Calculated properties

| Compound | Space group | Case | Functional | Result |
|---|---|---|---|---|
| BaZnIn<sub>6</sub> | P4/mmm, no. 123 | - | DFT (PBEsol) | density of electronic states g(E) within roughly 0.4 eV on either side of the Fermi level 0.304 states/eV per atom |
| SnGe(10-10) | P6<sub>3</sub>mc, no. 186 | 3.7 Å thick hydrogen-passivated film | DFT (PBEsol) | E<sub>vac</sub> − E<sub>VBM</sub> 4.86 eV |
| In<sub>3</sub>GaAsSb<sub>3</sub>(11-20) | R3m, no. 160 | slab thickness = 6.7 Å | DFT (r2SCAN) | electron affinity χ 4.45 eV |
| LaAuIn<sub>5</sub> | P4/mmm, no. 123 | substitutional Cd on the In site (Cd<sub>In</sub>) (12-fold site), 1 out of 20 | DFT (PBEsol) | substitutional energy 0.10 eV |